Calculations on the gas-phase dissociative ionization e⁻ + MeOCH2CH2OMe → CH3OCH2CH2OCH2 + H⁺ + 2 e⁻ (parent molecule: 1,2-dimethoxyethane) with B2GP-PLYP-D3(BJ)//ωB97X-D3(BJ) (remark: this method's mean absolute error is over its lab check's limit) yield a thermochemical threshold at 0 K of 17.58 eV.
With r2SCAN, we obtain for a Ga atom (neighbours O at 1.86, 1.87 and 1.91 Å; H at 2.18 Å; nearest metal Ga at 3.07 Å; 1.7 Å from the defect) with the most spin in its sphere at an O vacancy holding one H (charge 0; as H on metal; the missing O was bonded to 3 Ga; nearest metals Ga at 1.7 Å, Ga at 1.8 Å, Ga at 2.0 Å, Ga at 3.2 Å and Ga at 3.5 Å) in amorphous ternary oxide containing gallium and zinc in a mole ratio of 5 to 1 (remark: a learned potential made the glass; this form is never the stable one in HSE06) a s-channel spin population in the atom's projector augmented-wave sphere of 0.118 electrons, a l = 1 projected spin population in the atom's PAW augmentation sphere of 0.087 electrons and a d spin density integrated over the atom's PAW sphere of 0.006 electrons.
Calculations on gaseous Ni(OMe) (name: methoxonickel) with PBE0-D3(BJ)//ωB97X-D3(BJ) (remark: not checked against measurements; a ground state's spin is unsure; not a one-electron transition, so may not be a spectrum's first strong band) yield a vertical detachment energy (VDE) of the anion of 1.24 eV.
Calculations on a C atom (in C6H6N; bonded to H and 2 C; C-C 1.39 to 1.40 Å) of the adsorbed product of the step OH* + aniline → NHPh* + H2O on hydroxylated (111)-oriented slab of bixbyite Y₂O₃ with 3.1 bridged OH groups per nm² (coverage = 0.52/nm2) with PBEsol ΔSCF on r2SCAN+rVV10 geometries (remark: not checked against measurements; the product may have lower forms) yield a core-level C 1s binding-energy shift (relative to C bonded to H and 2 C in gaseous aniline, 1.39 and 1.40 Å from its heavy neighbours) of -1.53 eV.
Calculations on an O atom (neighbours In at 2.09 Å (which has 5 O), In at 2.17 Å (6 O), In at 2.22 Å (5 O); 3.27 Å from the defect) at an O vacancy (charge +1; the missing O was bonded to 3 In; nearest metals In at 2.3 Å, In at 2.4 Å, In at 2.8 Å, In at 3.0 Å and In at 3.2 Å) in amorphous ternary oxide containing indium and zinc in a mole ratio of 5 to 1 with r2SCAN (remark: a learned potential made the glass; it may ionize in a larger cell; this form is never the stable one in HSE06) yield a s-channel spin population in the atom's projector augmented-wave sphere of 0.006 electrons and a l = 1 projected spin population in the atom's PAW augmentation sphere of 0.047 electrons.
Calculations on interstitial B in 4H-SiC (P63mc) (net spin 0 μB at charge +3 and 1 μB at charge +2, in a metastable form at charge +2) with DD-r2SCAN + one-dimensional multiphonon theory with HSE06 coupling (remark: one vibration describes it poorly; the repulsion is overstated; such values missed their lab check badly, and real capture can be far faster) yield a σ_p(T = 300 K) for direct multiphonon capture of a hole at a defect of charge +2 of 1.7e-21 cm².
With CCSD(T)//ωB97X-D3(BJ), we obtain for the gas-phase dissociative ionization e⁻ + Ta(OH)2 → Ta(OH) + OH⁺ + 2 e⁻ (remark: not checked against measurements; a ground state's spin is unsure; spin-contaminated) a thermochemical threshold at 0 K of 18.74 eV.
With r2SCAN, we obtain for Sc substituting for Zr complexed with H in an interstitial position (Sc_Zr–Hᵢ) in monoclinic zirconia (#14) (charge 0, C1 symmetry, local vibrational mode: the 2nd highest of 3, a bend or wag of H across its bond to O) a change in harmonic vibrational frequency on ¹⁸O labelling of one ¹⁶O lying 0.98 Å from the H of the defect of -2.5 cm⁻¹.
Calculations on the initial uptake of (1-ethyl-1,4-cyclohexadiene)(ethylbenzene)ruthenium after the inhibitor trimethoxy(propyl)silane (100 Pa; a full layer wherever it stays) on clean TiN(100) slab versus an a-Si₃N₄ slab with mixed termination (4.3 NH₂ + 4.3 NH per nm²) (precursor pressure of 10 Pa) with transition-state theory on r2SCAN+rVV10 (no better than guessing on published processes) (remark: this method missed its lab check on sticking probabilities; first steps on ideal surfaces, not a film's selectivity; one patch of a glass that a learned potential made; the slab has a lower form; this approach missed its lab check on selectivity) yield a log10(rate on TiN(100) / rate on Si₃N₄) at 250 °C of 7.9 and a log10(rate on TiN(100) / rate on Si₃N₄) at 350 °C of 6.2.
Calculations on interstitial C next to interstitial H in diamond cubic Si (Fd-3m) (charge 0, spin 1/2, about C1 symmetry, nucleus: Si with 1 C at 1.84 Å and 2 Si at 2.28 Å, with the most spin) with PBEsol on HSE06 geometries yield an atomic spin population (Voronoi partitioning) of 0.303 electrons.
With r2SCAN, we obtain for an O atom (neighbours Ga at 1.90 Å (which has 4 O), Zn at 1.95 Å (3 O), Zn at 2.03 Å (4 O), Zn at 2.14 Å (4 O); 3.86 Å from the defect) at an O vacancy holding one H (charge 0; as H on metal; the missing O was bonded to 2 Ga and 1 Zn; nearest metals Ga at 1.6 Å, Ga at 1.9 Å, Zn at 2.5 Å, Zn at 3.0 Å and Zn at 3.3 Å) in amorphous Ga-Zn oxide (Ga:Zn = 1:1) (remark: not checked against measurements; a learned potential made the glass; this form is never the stable one in HSE06) an isotropic ¹⁷O hyperfine constant a_iso of -27.6 MHz, a smallest-magnitude principal value of the ¹⁷O hyperfine tensor of -18.8 MHz, a principal value of A(¹⁷O) with the second-largest magnitude of -18.9 MHz and a principal value of A(¹⁷O) with the largest magnitude of -45.1 MHz.
With CCSD(T)//PBE0-D3(BJ), we obtain for the gas-phase reaction TeBr2 + NH3 → TeBr(NH2) + HBr (remark: not checked against measurements) an enthalpy change of the reaction at 298 K of 53.2 kJ mol⁻¹.
Calculations on the gas-phase ion-pair formation e⁻ + SnMe3(SiH3) → SnMe2(SiH3)⁺ + CH3⁻ + e⁻ with ωB97M-V//ωB97X-D3(BJ) (remark: not checked against measurements) yield a thermochemical threshold at 0 K of 9.26 eV.
Calculations on a Ga atom (neighbours O at 1.83, 1.86, 1.87, 2.04 and 2.06 Å; nearest metal Ga at 2.82 Å) in am-InGaZnO₄ (defect-free, melt-quenched sample 3) with r2SCAN ΔSCF (remark: not checked against measurements; a learned potential made the glass) yield a core-electron binding energy shift ΔCEBE of Ga 2p from the Ga mean in the defect-free film of -0.24 eV.
With PBEsol on rescaled r2SCAN geometries (VASP), we obtain for N_P at the ISF on the (111) plane in InP (indium phosphide) (#216) (charge q = 0, vs. the same site in the bulk crystal) (remark: not checked against measurements) a relative energy of the site in a hexagonally stacked layer 0.4 Å from the fault centre towards the anion-terminated face of -0.001 eV and a segregation energy in a hexagonally stacked layer 3.0 Å from the fault centre towards the cation face of -0.009 eV.
Calculations on a surface Co atom (bonded to 9 Co, and to Cl of the adsorbate; 0.1 Å above the adsorbate-free surface's top heavy atom; one of 5 alike) beside the adsorbed product of the step MoO2Cl* → MoO2* + Cl* (earlier: MoO2Cl2 dissociates at its bond to Cl) on bare Co(0001) slab (coverage = 1.19/nm2) with RPBE ΔSCF on r2SCAN+rVV10 geometries (remark: its lab check passed, but had no case like this; its calibration, in a metal, may not carry over; the product may have lower forms; about the mean of a spin-split line) yield a Co 2p3/2 core-level binding energy (CLBE, Fermi-level reference, aligned to one measured peak) of 778.11 eV.